Calculated properties

rutile GeO2, Be in an interstitial position, in the lowest form on its migration path; HSE (remark: not checked against measurements); defect relaxation volume in charge state +2 at E_F = E_VBM: 7.2 Å³; relaxation volume ΔV_rel of the +2 charge state, Fermi energy at the conduction band edge: 24.1 Å³
gaseous YCp2Br, name: bromobis(cyclopentadienyl)yttrium; binary-encounter-Bethe (BEB) theory on Hartree-Fock orbitals with an ωB97M-V threshold (remark: not checked against measurements); total ionisation cross section σ_ion for 10 eV electrons: 0.605 Å²; total ionisation cross section σ_ion for 12 eV electrons: 2.76 Å²; total ionisation cross section σ_ion for 15 eV electrons: 6.08 Å²; total ionisation cross section σ_ion for 20 eV electrons: 12.3 Å²; total ionisation cross section σ_ion for 30 eV electrons: 20.9 Å²; total ionisation cross section σ_ion for 50 eV electrons: 27.9 Å²
amorphous InZnO_x (In/Zn = 5/1), O atom (bonded to 4 In at 2.17 to 2.29 Å), defect-free, quenched sample 4; HSE06 on r2SCAN geometries (remark: such values missed their lab check; a learned potential made the glass); ¹⁷O NMR quadrupolar coupling parameter C_Q: 2.76 MHz
crystalline InGaZnO4 (R3m) at a substitutional La doping level of 1.4×10²¹/cm³ (In-site fraction 11.1%), crystal with Ga and Zn in separate layers, periodic array of neutral dopants, at the undoped r2SCAN lattice, no spin-orbit coupling; TASK on r2SCAN geometries (remark: the same calculation in HSE06 missed its lab check); calculated E_g(doped) − E_g(undoped), taken between host-like band edges: 0.153 eV
wurtzite AlN (space group P63mc), pair made of a vacant Al site and B substituting for Al, charge 0, C1 symmetry, atom: the defect's B, with 4 N as neighbours; r²SCAN (remark: the ground state's spin is unsure); largest wavenumber from the one-atom partial Hessian (rest of the lattice frozen): 705 cm⁻¹; Einstein wavenumber along the intermediate principal axis (all other atoms fixed): 629 cm⁻¹; Einstein wavenumber along the softest principal axis (all other atoms fixed): 564 cm⁻¹
CH2CHCHCH2 on the mixed hafnium/nitrogen-terminated HfN (100) surface; RPBE//rev-vdW-DF2 (remark: the same calculation in rev-vdW-DF2 missed its lab check on binding energies); ΔG_ads (harmonic approximation, 200 °C, 10 Pa): -0.14 eV; ΔG_ads (harmonic approximation, 300 °C, 10 Pa): 0.14 eV; ΔG_ads (harmonic approximation, 400 °C, 10 Pa): 0.41 eV
Rh (space group Fm-3m), cleavage along a (111) plane doped with Ir at Rh sites, 4.0 Ir per nm² or 1 per 4 primitive cells of the plane, neutral cell, cut between atomic planes 2.19 Å apart; r²SCAN; decohesion stress at 0.25 Å opening without atomic relaxation: 31.0 GPa; decohesion stress at 0.45 Å opening without atomic relaxation: 35.9 GPa; decohesion stress at 0.65 Å opening without atomic relaxation: 33.6 GPa; decohesion stress at 0.9 Å opening without atomic relaxation: 27.3 GPa; decohesion stress at 1.4 Å opening without atomic relaxation: 15.1 GPa; decohesion stress at 2.2 Å opening without atomic relaxation: 4.71 GPa
pristine (110) facet of Ta, ordered monolayer of the alkyne C10H18 (R-C≡CH → RCC* + ½ H2, R = octyl), 5.21 molecules per nm², 2 per cell; rev-vdW-DF2 (remark: not checked against measurements); per-molecule reaction energy ΔE_r (from the uncoated surface and gaseous reactant, ΔE_r < 0 favorable): -4.34 eV; energy change per unit area on reaction of the gas with the uncoated surface (negative if energy is released): -22.6 eV/nm²; work function Φ of the uncoated substrate: 5.00 eV
C diffusing along the (11-24)[1-100] STGB of hcp Ru; GGA-PBEsol (remark: the same calculation in r2SCAN missed its lab check); total activation energy for diffusion along [1-100]: 1.82 eV; total activation energy for diffusion along [22-4-3]: 1.47 eV; minimum activation energy over directions, referenced to bulk diffusion: -0.11 eV; Q_gb − Q_v + E_seg (minimum over directions, E_seg < 0 for segregation): -1.59 eV
amorphous SiO2 surface at a coverage of 4.1 F atoms per nm², O atom (bonded to H and P; donating an H bond to F) of intact adsorbed BuPO3H2, coverage 0.69 per nm²; HSE06 ΔSCF on r2SCAN+rVV10 geometries (remark: not checked against measurements; one small patch, and a learned potential made the glass; the surface is metastable, as it has a lower form); core-level O 1s binding-energy shift (relative to O bonded to H and P in gaseous BuPO3H2): 0.97 eV
O-modified TiN(100) (22.4 O nm⁻² added to the bare surface), recoil ejection of O from the surface, kick along the outward normal to the O atom, which has 2 O-Ti bonds to the surface and is outermost, 0.71 nm² cell at 0 K, one trajectory after a recoil of 9.905 eV; r2SCAN molecular dynamics; maximum attractive force on the departing O atom: 6.57 eV/Å; vertical rise Δz of O at maximum force: 0.71 angstrom; polar emission angle as the O comes clear of the surface: 4 deg; parallel kinetic energy E_∥ of O on clearing the surface: 0.00 eV; total kinetic energy of the slab atoms at the moment the O comes clear: 0.49 eV; maximum displacement magnitude among slab atoms when the O recoil has just cleared the surface: 0.31 angstrom
interstitial-type Na defect near the boundary of non-crystalline Al2O3 on non-crystalline InGa3Zn2O8, 1.5 Å into the amorphous InGa3Zn2O8 from interface 2, bonded to 5 O + 1 Zn at charge +1, Fermi level at the VBM of amorphous InGa3Zn2O8, against bcc Na; HSE (remark: one site in one model; includes a wider rearrangement of the stack; the defect moves or rebonds away from this site; a hybrid's energy for a metal is a doubtful reference; not checked against measurements); E^f (q = +1): -4.08 eV
isolated Au adatom at the B-type step (triangular microfacet) on Zr(0001); RPBE (remark: the same calculation in r2SCAN+rVV10 missed its lab check on metal adatoms; the program warned about an electronic state; the slab's magnetism may be an artefact); atomic adsorption energy at the ascending step edge, relative to the free atom (negative if bound): -3.966 eV
amorphous In-Ga-Zn oxide (In:Ga:Zn = 4:2:3), O atom (bonded to 3 In and 1 Zn; 2.56 Å from the defect) at an O vacancy with one H 2.2 Å away (charge -1; as H on metal; the missing O was bonded to 1 In, 1 Ga and 2 Zn; the metals nearest to the vacant site are Zn at 1.4 Å, Ga at 1.5 Å, Zn at 2.0 Å, In at 2.4 Å and Zn at 3.4 Å); r²SCAN (remark: not checked against measurements; a learned potential made the glass; it may ionize in a larger cell; metals trap two of the electrons, and in HSE06 such forms are almost never as stable as charge +1; without the cell's charged background, about 0.2 eV higher per unit of positive charge; with the core hole its sign may differ); O 1s binding energy shift without final-state effects, relative to the O average in the defect-free film: 0.42 eV; change in the atom's initial-state O 1s binding energy on introducing the defect: -0.09 eV
clean anatase-TiO2(101) slab, surface Ti atom (bonded to 5 O, and to O of the adsorbate; 0.7 Å below the adsorbate-free surface's top heavy atom) beside intact adsorbed SiMe3(OMe), coverage 0.86 per nm²; r2SCAN ΔSCF on r2SCAN+rVV10 geometries (remark: its lab check passed, but had no case like this; less sure for a transition metal in a compound); initial-state component of the Ti 2p3/2 binding energy shift with respect to the substrate line: -0.12 eV
Zn2SiO4 (amorphous), reaction Si-O + NH3 → Si-NH2 + H-O of one molecule with one Si-O bond, at one 1.61 Å bond picked as typical, with the attacked Si bonded to 4 O, and the leaving O to 1 Si and 2 Zn at angles of 108° and 143° to the bond; r2SCAN+rVV10 (remark: not checked against measurements; a learned potential made the glass; other bonds change too; the search is unsure in glasses with a metal); pre-reaction complex (PRC) formation energy from the free gas molecule and the empty glass host: 0.11 eV
a-InGaZnO (In:Ga:Zn = 1:3:6), Zn atom (bonded to 3 O and 1 H; to 3 O without the defect; 1.79 Å from the defect) at an O vacancy with one H 2.9 Å away (charge -1; as H on metal; the missing O was bonded to 1 Ga and 3 Zn; the metals nearest to the vacant site are Zn at 1.7 Å, Ga at 1.7 Å, Zn at 1.7 Å, Zn at 2.6 Å and Zn at 2.9 Å); HSE06 on r2SCAN geometries (remark: such values missed their lab check; a learned potential made the glass; metals trap two of the electrons, and in HSE06 such forms are almost never as stable as charge +1); nuclear quadrupole coupling constant C_Q of ⁶⁷Zn: -32.9 MHz
one H2O molecule on free-standing graphene with a four-atom hole (one C and its three neighbours), at the transition state for passing through; r2SCAN+rVV10 (remark: the spin state depends on the k-mesh); magnetic moment from the integrated net spin density: 2 μB
clean InAs(001) with the β2(2×4) reconstruction, reaction Al(CH3)3(g) → Al(CH3)2* + CH3* (dissociative adsorption) at the two atoms of one dimer (bare As and bare As), the dimer is a top one, 2.96 nm² cell; r2SCAN+rVV10 (remark: this method missed its lab check on barriers); activation energy from the adsorbed state: 1.43 eV; ΔE_TS with reactants at infinite separation as reference: 0.41 eV; barrier for the reverse reaction: 0.53 eV; overall activation energy, largest rise from any state to a later one: 1.43 eV
short-circuited NiSi2(001)/AlN(0001)/NiSi2(001) capacitor with a wurtzite film and Ni-terminated electrodes, 8 cation planes thick, fluorite-type NiSi2 strained to fit the film, abrupt single-domain model, polarized from bottom to top, with one N vacancy in the outermost layer at the top interface, one per 75 Å², neutral cell; r2SCAN+rVV10 (remark: not checked against measurements; an electrode reconstructed); uncorrected vacancy formation energy referenced to N2 at 0 K: 3.60 eV; electron donation from the defect to the bottom electrode (BE) atoms by Bader partitioning: 0.07; electrons transferred from defect to top-electrode atoms (Bader): 1.26
pristine (111) facet of Pt, ordered monolayer of the amine C8H19N (R-NH2 → RNH2*, R = octyl); r2SCAN+rVV10 on rev-vdW-DF2 geometries (remark: this kind of calculation missed its lab check); most stable coverage by energy per molecule (among 3.75, 4.28 and 5): 3.75 molecules/nm²
low-density a-InGaZnO4 (ρ = 5.53 g/cm³), Ga atom (neighbours O at 1.85, 1.87, 1.91, 1.97 and 2.10 Å; nearest metal Zn at 2.71 Å; 2.73 Å from the defect) at interstitial H (charge +1; as a hydroxyl; nearest metals Zn at 2.4 Å, Ga at 2.7 Å, Zn at 2.8 Å, Ga at 2.8 Å and Zn at 2.9 Å); r²SCAN (remark: such values missed their lab check; a learned potential made the glass; the sign means little, as η is near 1); ⁷¹Ga quadrupole coupling constant (C_Q): -14.3 MHz; EFG asymmetry parameter η: 0.95
Ti2AlC (space group P63/mmc), decohesion between adjacent (10-10) planes, MAX-phase structure, a corrugated cut whose sides interlock by 0.88 Å, with Al outermost on both sides; RPBE on rescaled r2SCAN geometries (remark: not checked against measurements; may be of another magnetic state); relaxed work of separation W_sep in the 1×1 surface cell (both surfaces combined): 3.56 J/m^2
pristine (111) facet of Ir, ordered monolayer of the phosphonic acid C6H7O3P (R-PO(OH)2 → RPO3H* + ½ H2, R = phenyl), 3.93 molecules per nm², 2 per cell; rev-vdW-DF2; average number of bonds anchoring the adsorbate to the surface: 2 per molecule; average O–Ir bond length (molecule–surface): 2.16 angstrom